DFT results

Crystal	Symmetry	System	Method	Volumetric change [%]
Li8PtO6	R-3	at 2.5 GPa	GGA-PBEsol	-2.242
ZrSiSe4	P-4m2	at 1 GPa	GGA-PBEsol	-1.394
Sn2ZnO3	P4/nmm	at 1 GPa	r²SCAN+D3(BJ)	-2.264
LiMg2Mn3O8	R3m, #160	at 10 GPa	GGA-PBEsol	-5.574
Sr3HfTi2O9	P4/mmm, #123	at 7.5 GPa	GGA-PBEsol	-3.759
hexagonal Ni2In	P63/mmc	at 6 GPa	GGA-PBE	-3.868
ordered Mg0.5Zn0.5SnO3	R3, #146	at 4 GPa	GGA-PBEsol	-2.418
RhCuAl4	P4/mmm, #123	at 12 GPa	GGA-PBEsol	-8.561
ordered AlSe0.5S0.5	P-6m2, #187	at 4 GPa	PBE+D3(BJ)	-8.865
YH2F	P4/mmm, #123	at 1.5 GPa	GGA-PBEsol	-3.181
Al2NCl	P3m1, #156	at 2 GPa	rVV10	-7.740
ordered Hf0.25Zr0.75Se2	P-4m2, #115	at 1.5 GPa	LDA	-1.570